cubic RhAl (space group #221), vacancy-mediated Zn diffusion, replacing aluminum, with an aluminum-site vacancy as its partner by DFT-r2SCAN → net Bader charge of the Zn atom in the transition state 0.44 e, Zn magnetic moment at the saddle point 0 Bohr magnetons, saddle-point relaxation volume 0.6 Å^3, minimum Zn-Rh distance at the transition state 2.59 Å, minimum Zn-Al distance at the transition state 2.95 Å
Al2O3 on 4H-SiC(0001), Al atom (bonded to 3 O at 1.81 to 1.91 Å and 1 Al at 2.48 Å; 1.9 Å from the defect's centre; 5.0 Å into the amorphous Al2O3 from the interface at the C face (000-1) of 4H-SiC) at an O vacancy (charge 0; 5.3 Å into the amorphous Al2O3 from the interface at the C face (000-1) of 4H-SiC) in a stack by HSE06 ΔSCF (remark: atoms' shifts narrowly missed their lab check; one small model of the interface; the frozen core made Al's shifts 12% off in test molecules) → Al 2p core-level shift with respect to the mean binding energy in the interior of a-Al2O3 without the defect -0.81 eV